Calculated properties

1. MgTa2Co2 (P4/mbm): r²SCAN nearest neighbours (Ta–Co) 2.55 Å, nearest neighbours (Mg–Co) 2.78 Å
2. Ca2AgO2(AsO4) (Cmc21): HSE calculated band gap 2.76 eV
3. Y2Cu3AgAl4 (P-4m2): r²SCAN states at the Fermi level per eV per atom of its element (Y 4d) 0.88, states at the Fermi level per eV per atom of its element (Cu 3d) 0.099, states at the Fermi level per eV per atom of its element (Ag 4d) 0.077, states at the Fermi level per eV per atom of its element (Al 3p) 0.42
4. Rb2Ag2PuSe4 (C2/m): r²SCAN+rVV10 distance to the next valence band of its spin 0.00 eV
5. SrPtZn2Ge (Imm2): r²SCAN volume 19.7 Å³/atom
6. RbIrCdH6 (P312): r²SCAN shear modulus 9.7 GPa, Young's modulus 26.5 GPa, Poisson ratio 0.37, density 5.17 g/cm³, hydrostatic bulk modulus 30.8 GPa, universal anisotropy index 7.9
7. NaBa3RuO6 (R-3c): r²SCAN electrons per atom (filled shells, Ba 5p) 5.8, band centre from the valence band top (filled shells, Ba 5p) -11.14 eV, electrons per atom (filled shells, Ru 4d) 5.6, band centre from the valence band top (filled shells, Ru 4d) -3.79 eV, electrons per atom (filled shells, O 2p) 5.2, band centre from the valence band top (filled shells, O 2p) -2.06 eV
8. TiAuB (Cmcm): r²SCAN (remark: metallic, and in good metals electrons carry most of the heat) bulk over shear modulus 1.74, longitudinal sound speed 5.59 km/s, transverse sound speed 3.19 km/s, mean sound speed 3.54 km/s, Debye temperature 453 K, minimum lattice thermal conductivity 1.2 W/(m K)